Simulation summary

- Heusler HfPd₂Sn: r²SCAN density of electronic states g(E) within roughly 0.4 eV on either side of the Fermi level 0.375 states/eV per atom
- CaCo2SiGe (I4mm), As substituting for Si, 1 in 5: optB86b-vdW density of electronic states g(E) within roughly 0.4 eV on either side of the Fermi level 0.559 states/eV per atom